First-principles data

At the DFT-HSE06 level, a Cd dopant on a Co site (Cd<sub>Co</sub>) in Y<sub>2</sub>CoNiB<sub>2</sub>N<sub>2</sub> (space group #115) (1 in 4) shows an energy of substitution of 2.10 eV.
At the r2SCAN+D3(BJ) level, a freestanding sheet of Ga<sub>2</sub>TeSe (space group #12) (3 layers) shows a reciprocal of the direction-averaged inverse hole effective mass of 2.391 m_0.
At the mBEEF level, a Pb dopant on a Ti site (Pb<sub>Ti</sub>) in HfTi<sub>2</sub>N (space group #65) (1 in 18) shows a density of electronic states g(E) within roughly 0.4 eV on either side of the Fermi level of 0.573 states/eV per atom.
According to N12, Ti<sub>2</sub>Pd<sub>2</sub>GaSb (110) (space group #122) (8.5 Å film) has a surface formation energy of 1.62 J m-2.
At the BEEF-vdW level, a neutral missing As atom (V<sub>As</sub>) (5-fold site) in La<sub>2</sub>Ir<sub>4</sub>GaAs<sub>3</sub> (space group #115) (30-atom cell) shows a density of electronic states g(E) within roughly 0.4 eV on either side of the Fermi level of 0.534 states/eV per atom.
At the mBEEF level, a (110)-oriented film of Sr<sub>3</sub>Zn<sub>2</sub>Sn<sub>4</sub> (about 9 Å thick (on the ordered crystal's own axes), with Pb for the outermost Sn) shows a workfunction of 3.29 eV.
According to SOGGA, Hf<sub>6</sub>AuAs<sub>2</sub> (space group #189) (remark: doubtful: it includes the strain energy of another functional's geometry) has a ΔE<sub>f</sub> of -0.68 eV/atom.
At the r2SCAN+D3(BJ)-ATM level, neutral O at an interstitial site (O<sub>i</sub>) in Ag<sub>5</sub>InF<sub>8</sub> (space group #82) (28-atom cell) shows a total spin magnetic moment of the cell of 2 μ_B and a largest single-site spin moment (m<sub>max</sub>) of 0.858 μ_B.
According to optPBE-vdW, antiperovskite Mn4N (space group Pm-3m) has a density of electronic states g(E) within roughly 0.4 eV on either side of the Fermi level of 1.312 states/eV per atom, a spin polarisation near the Fermi level of 16.16 % and a largest single-site spin moment (m<sub>max</sub>) of 3.596 μ_B. As measured, it has an ordered moment of 3.8 μB (for Mn, 1a site).
At the SevenNet-l3i5 (machine-learned potential) level, BaPtGa (100) (space group #129) (11.6 Å film) shows a surface formation energy of 0.53 J m-2.
At the DFT-r2SCAN level, a neutral Ag-on-Ca antisite defect (Ag<sub>Ca</sub>) in Ca<sub>2</sub>AgGa<sub>6</sub>Sn (space group #115) (30-atom cell, from the pure elements) shows a formation enthalpy of 2.88 eV.
At the DFT-HSE06 level, Hf<sub>2</sub>Al (100) (space group #140) (16.9 Å film) shows a calculated band gap of 0.00 eV.